DFT results

crystal & space group & system & functional & remark & ionization potential [eV] \\
\hline
1T-PtS2 (0001) surface & - & terminated by S over Pt, from the bulk band edges & HSE06 & - & 6.00 \\
Cu2CdSiTeSe3 (110) surface & Cm, monoclinic & terminated by half a plane of Te over Cd, from the bulk band edges & r²SCAN & - & 4.51 \\
SnGeS3 & P21/c & (100) surface, ending in S over Ge, from the bulk band edges & HSE06 & - & 5.86 \\
PbZrO4 (001) surface & I4_1/a, tetragonal & terminated by 2 O over PbZr, from the bulk band edges & r²SCAN & - & 7.40 \\
SrCaF4 (0001) surface & R-3m, rhombohedral & terminated by F over Sr, from the bulk band edges & HSE06 & - & 9.27 \\
nitratine (NaNO3) & - & (10-14) slab, terminated by O over NaNO, from the bulk band edges & r²SCAN & - & 6.95 \\
Sr3Hf2O7 & Ccce & (110) surface, ending in O (out of SrO2) over SrO (out of SrO2) and HfO, from the bulk band edges & HSE06 & - & 6.48 \\
V3MoO6 (01-12) surface & R3, rhombohedral & terminated by O over O and 2 V, from the bulk band edges & r²SCAN+U & - & 4.20 \\
trigonal ZrMo2O8 (0001) surface & P-31c, trigonal & terminated by 3 O over 3 Mo, from the bulk band edges & HSE06 & - & 9.88 \\
GeSe2 (010) surface & Fdd2, orthorhombic & terminated by Ge over Se, from the bulk band edges & HSE06 & - & 6.15 \\
Sb2S3 (20-1) surface & C2/m, monoclinic & terminated by SbS over SbS and S, from the bulk band edges & r²SCAN+rVV10 & - & 5.08 \\
MgCdTe2 & P-4m2 & (001) surface, ending in half a plane of Cd over Te, from the bulk band edges & HSE06 & - & 5.93 \\
BiTiTaO6 (10-12) surface & P-31c, trigonal & terminated by 2 O over 2 O and TiTa, from the bulk band edges & HSE06 & - & 6.67 \\
SrRuO3 (100) surface & P2_1/m, monoclinic & terminated by O over Sr, from the bulk band edges & r²SCAN & - & 4.39 \\
zinc-blende AlP & F-43m & (110) surface, ending in AlP over AlP, from the bulk band edges & r²SCAN & - & 5.94 \\
Pr3SbO7 & Cmcm & (201) surface, ending in O (out of PrO2) over O (out of PrO2), PrSbO (out of PrSbO2) and PrO2, from the bulk band edges & r²SCAN & 4f levels left out & 6.83 \\
SrGaGeH (01-11) surface & P3m1, trigonal & terminated by Ga over Sr, from the bulk band edges & HSE06 & - & 4.04 \\
downeyite (SeO2) & - & (100) slab, terminated by O over SeO2, from the bulk band edges & r²SCAN+rVV10 & - & 8.50 \\
BaMgNiF6 (10-11) surface & P-31c, trigonal & terminated by F over Ba, from the bulk band edges & HSE06 & - & 7.46 \\
MgZn2O3 & Imm2 & (010) surface, ending in ZnO over MgO, from the bulk band edges & r²SCAN & - & 6.38 \\
β-Li3TaO4 (110) surface & C2/c, monoclinic & terminated by Li2O2 over Li, from the bulk band edges & r²SCAN & - & 6.21 \\
LaY3Se6 (100) surface & P2_1/m, monoclinic & terminated by Se over Y, Se and Se, from the bulk band edges & r²SCAN+rVV10 & - & 5.14 \\
MgBeSi2P4 (101) surface & I-4, tetragonal & terminated by half a plane of Mg over P and Be, from the bulk band edges & HSE06 & - & 5.47 \\
SrGaSbO (11-20) surface & P6_3mc, hexagonal & terminated by SrGaSbO over SrGaSbO, from the bulk band edges & r²SCAN & - & 3.89 \\
huntite-type YGa3(BO3)4 & R32 & (11-23) surface, ending in O over 2 O and B, from the bulk band edges & r²SCAN & - & 7.50 \\
CsSeCN (010) surface & Pnma, orthorhombic & terminated by CsSeCN over CsSeCN, from the bulk band edges & r²SCAN+rVV10 & - & 5.30 \\
RbTiBr3 (011) surface & P-1, triclinic & terminated by RbBr over 2 Br, from the bulk band edges & r²SCAN+U+rVV10 & - & 4.17 \\
MnF4 (110) surface & I4_1/a, tetragonal & terminated by half a plane of F over half a plane of F, F and F, from the bulk band edges & HSE06 & - & 12.74 \\
Pb2PdBr6 & P21/c & (100) surface, ending in Br over Pb, from the bulk band edges & HSE06 & - & 7.28 \\
Na3AlS3 (10-2) surface & P2_1/c, monoclinic & terminated by Na over Na and 2 S, from the bulk band edges & r²SCAN & - & 4.56 \\
SrCaZnAs2 (100) surface & Cmc2_1, orthorhombic & terminated by SrCaZnAs2 over SrCaZnAs2, from the bulk band edges & HSE06 & - & 4.03 \\
Cd3BeS4 (001) surface & I-42m, tetragonal & terminated by half a plane of Cd over 2 S, from the bulk band edges & HSE06 & - & 6.05 \\